formula	system	theory	remark	average bond length for the stretching mode [Å]	interatomic force constant along the bond axis, from the Cartesian Hessian [eV/Å²]
hydroxylated α-cristobalite SiO2(101) (single silanols, 4.9 OH/nm²)	band of the antisymmetric C-H stretch of CH3 bonded to Ga (4 modes per cell) at the reacting site after the step O-SiMe3* + GaMe3 → O-GaMe2* + SiMe4 (earlier: SiMe3(NMe2) binds at O-H and loses NMe2 as HNMe2), cell area 1.6 nm²	r2SCAN+rVV10	the product may have lower forms	1.092	30.5